At the DFT (r2SCAN) level, a Zn atom (bonded to 4 O; 3.19 Å from the defect) at interstitial H (charge -1; as H on metal; nearest metals Ga at 1.7 Å, In at 1.9 Å, Zn at 2.8 Å, Zn at 2.9 Å and Zn at 3.2 Å) in amorphous 1:1:2 indium-gallium-zinc oxide (remark: not checked against measurements; a learned potential made the glass; usually not the lowest form at this charge; without the cell's charged background, about 0.2 eV higher per unit of positive charge; with the core hole its sign may differ) shows an initial-state Zn 1s binding-energy shift (relative to its element's mean in the defect-free film) of 0.03 eV and an initial-state Zn 1s binding-energy shift (relative to the same atom without the defect) of -0.20 eV.

According to ωB97M-V//ωB97X-D3(BJ), the gas-phase conversion of Si(OCH3)4 to SiBr(OCH3)3 via protonolysis by HBr with release of CH3OH has a Eckart tunneling factor at the highest transition state (100 °C) of 1, a Eckart tunneling factor at the highest transition state (200 °C) of 1, a Eckart tunneling factor at the highest transition state (300 °C) of 1 and a Eckart tunneling factor at the highest transition state (400 °C) of 1.

According to DFT (r2SCAN), Cd replacing Al at a screw-type threading dislocation with a c-type Burgers vector in AlN in P63mc, no. 186 (b = [0001], u = [0001], lowest-energy core of those found, linear defect density 1/(10.0 Å)) has a distance from Cd to its nearest atom (in the bulk, charge -1) of 2.17 Å and a Löwdin charge of Cd (in the bulk, charge -1) of 1.56 e.

According to r²SCAN+rVV10 on rescaled rev-vdW-DF2 geometries, inward diffusion of P at the Al-terminated RuAl(100) surface (1.4 P atoms/nm², from its most stable site on the surface to that 2.15 to 4.3 Å deep) (remark: not checked against measurements; the saddle leads to a state with a displaced host atom) has an overall barrier (without zero-point energy) of 4.39 eV.